{"compound": "InSbO3", "space_group": "R-3, #148", "method": "MS0", "computed direct band gap [eV]": 3.419}
{"compound": "H4MnPO5F", "space_group": "P-1, #2", "system": "neutral hydrogen vacancy (site 4 of 4), 24-atom supercell", "method": "PBE0-1/3", "remark": "doubtful", "computed max. energy gap near EF [eV]": 4.017}
{"compound": "ordered Cs0.5Rb1.5CdSn", "space_group": "Pm, #6", "system": "neutral cesium antisite on the rubidium site (site 1 of 3), 32-atom host supercell, chemical potentials taken from the elemental phases", "method": "DFT-HSE06", "remark": "doubtful: it includes the strain energy of another functional's geometry", "formation energy E_f [eV]": 0.02}
{"compound": "Ta2WMn", "space_group": "Pmma, #51", "system": "(001) surface, thickness t = 8.8 Å", "method": "DFT-HSE06", "remark": "doubtful", "E_vac − EF [eV]": 4.98}
{"compound": "In5AsSb4", "space_group": "R-3m", "system": "(11-20) surface, 8.4 Å film", "method": "DFT-r2SCAN", "remark": "doubtful: it includes the strain energy of another functional's geometry", "surface energy per unit area [J m-2]": 0.44}
{"compound": "Ti2Cu3Al", "space_group": "P63/mmc, #194", "system": "(10-10) surface, thickness t = 8.5 Å", "method": "DFT-r2SCAN", "computed band-gap energy [eV]": 0.00}
{"compound": "Nb3MoAl2C2", "space_group": "P3m1, #156", "system": "tantalum at the niobium position (site 1 of 3), sublattice concentration 1/12", "method": "DFT-r2SCAN", "substitution energy E_sub [eV]": 0.00}
{"compound": "CaGe2P2", "space_group": "R-3m, #166", "system": "neutral germanium interstitial, 35-atom supercell", "method": "DFT (LDA)", "near-Fermi-level density of states (DOS, window half-width ≈ 0.4 eV) [states/eV per atom]": 0.204}